DFT results

Q: What does r²SCAN molecular dynamics give for the recoil ejection of Si from the surface of bare α-quartz SiO2(0001), closed by siloxane bridges (kick along the outward normal to the Si atom, which has 4 Si-O bonds to the surface and lies 0.63 Å below the highest atom, 1.44 nm² cell at 0 K, one trajectory after a recoil of 26.31 eV)?
A: The kinetic energy of Si along the surface normal at t = 4.09 fs is 23.31 eV, the kinetic energy of Si along the surface normal at t = 8.5 fs is 20.41 eV, the kinetic energy of Si along the surface normal at t = 12.36 fs is 18.29 eV, the kinetic energy of Si along the surface normal at t = 17.46 fs is 13.69 eV, the kinetic energy of Si along the surface normal at t = 23.36 fs is 10.01 eV and the kinetic energy of Si along the surface normal at t = 29.18 fs is 6.94 eV.